Simulation summary

At the r²SCAN and HSE06 level, β-MnS [F-43m, cubic] shows a maximum thickness-shear electromechanical coupling coefficient k² of 1.1 %, a maximum effective transverse piezoelectric coefficient e31,f of 0.15 C m⁻² and a maximum piezoelectric energy-harvesting figure of merit (FOM) of 0.33 GPa. According to r2SCAN, YAlCO [P63mc] has a maximum thickness-shear electromechanical coupling coefficient k² of 6.9 %, a maximum effective transverse piezoelectric coefficient e31,f of 1.21 C m⁻² and a maximum piezoelectric energy-harvesting figure of merit (FOM) of 10.3 GPa. According to r2SCAN, Ag2BeGeS4 [I-4, tetragonal] has a maximum thickness-shear electromechanical coupling coefficient k² of 5.5 %, a maximum effective transverse piezoelectric coefficient e31,f of 0.37 C m⁻² and a maximum piezoelectric energy-harvesting figure of merit (FOM) of 1.7 GPa. At the r²SCAN+rVV10 and r²SCAN level, Sr2GeSe2S2 [Ama2] shows a maximum thickness-shear electromechanical coupling coefficient k² of 10.3 %, a maximum effective transverse piezoelectric coefficient e31,f of 0.65 C m⁻² and a maximum piezoelectric energy-harvesting figure of merit (FOM) of 4.2 GPa. According to r2SCAN, ZnInAlS4 [I-4] has a maximum thickness-shear electromechanical coupling coefficient k² of 2.4 %, a maximum effective transverse piezoelectric coefficient e31,f of 0.26 C m⁻² and a maximum piezoelectric energy-harvesting figure of merit (FOM) of 0.95 GPa. According to r²SCAN+rVV10 and r²SCAN, CaMg2SbAs [P3m1] has a maximum thickness-shear electromechanical coupling coefficient k² of 0.1 %, a maximum effective transverse piezoelectric coefficient e31,f of 0.07 C m⁻² and a maximum piezoelectric energy-harvesting figure of merit (FOM) of 0.04 GPa. According to PBEsol+U, MgMnTi(PO4)3 [Cc, monoclinic] has a maximum thickness-shear electromechanical coupling coefficient k² of 0.6 %, a maximum effective transverse piezoelectric coefficient e31,f of 0.22 C m⁻² and a maximum piezoelectric energy-harvesting figure of merit (FOM) of 0.5 GPa. According to r²SCAN+rVV10 and r²SCAN, AgAlP2S6 [C2] has a maximum thickness-shear electromechanical coupling coefficient k² of 0.1 %, a maximum effective transverse piezoelectric coefficient e31,f of 0.06 C m⁻² and a maximum piezoelectric energy-harvesting figure of merit (FOM) of 0.04 GPa. At the r2SCAN level, Na2ZnSiO4 [Pc] shows a maximum thickness-shear electromechanical coupling coefficient k² of 18.0 %, a maximum effective transverse piezoelectric coefficient e31,f of 0.99 C m⁻² and a maximum piezoelectric energy-harvesting figure of merit (FOM) of 15.9 GPa. According to r²SCAN+rVV10 and r²SCAN, CdBeTe2 [Pna2_1, orthorhombic] has a maximum thickness-shear electromechanical coupling coefficient k² of 0.2 %, a maximum effective transverse piezoelectric coefficient e31,f of 0.08 C m⁻² and a maximum piezoelectric energy-harvesting figure of merit (FOM) of 0.07 GPa. According to r2SCAN, Zn4SeS3 [P-43m, cubic] has a maximum thickness-shear electromechanical coupling coefficient k² of 0.2 %, a maximum effective transverse piezoelectric coefficient e31,f of 0.09 C m⁻² and a maximum piezoelectric energy-harvesting figure of merit (FOM) of 0.1 GPa. At the r²SCAN and HSE06 level, α-Li2MnSnS4 shows a maximum thickness-shear electromechanical coupling coefficient k² of 3.4 %, a maximum effective transverse piezoelectric coefficient e31,f of 0.29 C m⁻² and a maximum piezoelectric energy-harvesting figure of merit (FOM) of 1.2 GPa. At the r²SCAN+rVV10 and r²SCAN level, ScSbSe3 [R3m] shows a maximum thickness-shear electromechanical coupling coefficient k² of 9.9 %, a maximum effective transverse piezoelectric coefficient e31,f of 1.41 C m⁻² and a maximum piezoelectric energy-harvesting figure of merit (FOM) of 4.1 GPa. According to r²SCAN+rVV10 and r²SCAN, Cd2Sn2AsP3 [C2, monoclinic] has a maximum thickness-shear electromechanical coupling coefficient k² of 0.2 %, a maximum effective transverse piezoelectric coefficient e31,f of 0.14 C m⁻² and a maximum piezoelectric energy-harvesting figure of merit (FOM) of 0.2 GPa. At the r2SCAN level, Ba2Zn2O2TeSe [P3m1] shows a maximum thickness-shear electromechanical coupling coefficient k² of 2.7 %, a maximum effective transverse piezoelectric coefficient e31,f of 0.24 C m⁻² and a maximum piezoelectric energy-harvesting figure of merit (FOM) of 0.55 GPa. According to r²SCAN+rVV10 and r²SCAN, Ba3P4 [Fdd2] has a maximum thickness-shear electromechanical coupling coefficient k² of 0.0 %, a maximum effective transverse piezoelectric coefficient e31,f of 0.10 C m⁻² and a maximum piezoelectric energy-harvesting figure of merit (FOM) of 0.1 GPa. At the r2SCAN level, half-Heusler TbNiSb shows a maximum thickness-shear electromechanical coupling coefficient k² of 1.5 %, a maximum effective transverse piezoelectric coefficient e31,f of 0.46 C m⁻² and a maximum piezoelectric energy-harvesting figure of merit (FOM) of 1.2 GPa. According to r2SCAN, wittichenite-type Cu3SbS3 has a maximum thickness-shear electromechanical coupling coefficient k² of 1.5 %, a maximum effective transverse piezoelectric coefficient e31,f of 0.22 C m⁻² and a maximum piezoelectric energy-harvesting figure of merit (FOM) of 0.48 GPa. At the r2SCAN level, hexagonal K2GeF6 [P6_3mc, hexagonal] shows a maximum thickness-shear electromechanical coupling coefficient k² of 0.1 %, a maximum effective transverse piezoelectric coefficient e31,f of 0.07 C m⁻² and a maximum piezoelectric energy-harvesting figure of merit (FOM) of 0.09 GPa. At the r2SCAN level, MgZn7O8 [P3m1, trigonal] shows a maximum thickness-shear electromechanical coupling coefficient k² of 15.6 %, a maximum effective transverse piezoelectric coefficient e31,f of 1.32 C m⁻² and a maximum piezoelectric energy-harvesting figure of merit (FOM) of 19.7 GPa. According to r2SCAN, Na2ZnGeO4 [Pc, monoclinic] has a maximum thickness-shear electromechanical coupling coefficient k² of 22.8 %, a maximum effective transverse piezoelectric coefficient e31,f of 1.13 C m⁻² and a maximum piezoelectric energy-harvesting figure of merit (FOM) of 19.0 GPa. At the r²SCAN+rVV10 and r²SCAN level, chalcopyrite AgAlTe2 shows a maximum thickness-shear electromechanical coupling coefficient k² of 0.9 %, a maximum effective transverse piezoelectric coefficient e31,f of 0.13 C m⁻² and a maximum piezoelectric energy-harvesting figure of merit (FOM) of 0.2 GPa. According to r²SCAN+rVV10 and r²SCAN, 6H-CdI2 [P3m1, trigonal] has a maximum thickness-shear electromechanical coupling coefficient k² of 0.1 %, a maximum effective transverse piezoelectric coefficient e31,f of 0.02 C m⁻² and a maximum piezoelectric energy-harvesting figure of merit (FOM) of 0.01 GPa. At the r2SCAN level, chalcopyrite-type LiPN2 shows a maximum thickness-shear electromechanical coupling coefficient k² of 3.1 %, a maximum effective transverse piezoelectric coefficient e31,f of 0.97 C m⁻² and a maximum piezoelectric energy-harvesting figure of merit (FOM) of 10.3 GPa. According to r2SCAN, LiZnP [F-43m] has a maximum thickness-shear electromechanical coupling coefficient k² of 5.3 %, a maximum effective transverse piezoelectric coefficient e31,f of 0.66 C m⁻² and a maximum piezoelectric energy-harvesting figure of merit (FOM) of 3.4 GPa. At the r2SCAN level, AsP2O7 [P1, triclinic] shows a maximum thickness-shear electromechanical coupling coefficient k² of 9.2 %, a maximum effective transverse piezoelectric coefficient e31,f of 0.86 C m⁻² and a maximum piezoelectric energy-harvesting figure of merit (FOM) of 8.0 GPa. At the r²SCAN and HSE06 level, Gd3Lu13O24 [C2, monoclinic] shows a maximum thickness-shear electromechanical coupling coefficient k² of 0.0 %, a maximum effective transverse piezoelectric coefficient e31,f of 0.05 C m⁻² and a maximum piezoelectric energy-harvesting figure of merit (FOM) of 0.03 GPa. According to r²SCAN and HSE06, BaCu4TiO(PO4)4 [P42_12, tetragonal] has a maximum thickness-shear electromechanical coupling coefficient k² of 0.0 %, a maximum effective transverse piezoelectric coefficient e31,f of 0.00 C m⁻² and a maximum piezoelectric energy-harvesting figure of merit (FOM) of 0 GPa. According to r²SCAN+rVV10 and r²SCAN, NaBaP [P-62m, hexagonal] has a maximum thickness-shear electromechanical coupling coefficient k² of 0.0 %, a maximum effective transverse piezoelectric coefficient e31,f of 0.04 C m⁻² and a maximum piezoelectric energy-harvesting figure of merit (FOM) of 0.01 GPa. At the r2SCAN level, Zr3Ni3Sb4 [I-43d, cubic] shows a maximum thickness-shear electromechanical coupling coefficient k² of 4.7 %, a maximum effective transverse piezoelectric coefficient e31,f of 1.34 C m⁻² and a maximum piezoelectric energy-harvesting figure of merit (FOM) of 4.3 GPa. At the r²SCAN+rVV10 and r²SCAN level, MgCd2Se2S [Cmc2_1, orthorhombic] shows a maximum thickness-shear electromechanical coupling coefficient k² of 4.7 %, a maximum effective transverse piezoelectric coefficient e31,f of 0.39 C m⁻² and a maximum piezoelectric energy-harvesting figure of merit (FOM) of 1.9 GPa. According to r2SCAN, GaSbO4 [I4_1md, tetragonal] has a maximum thickness-shear electromechanical coupling coefficient k² of 0.0 %, a maximum effective transverse piezoelectric coefficient e31,f of 0.04 C m⁻² and a maximum piezoelectric energy-harvesting figure of merit (FOM) of 0.02 GPa.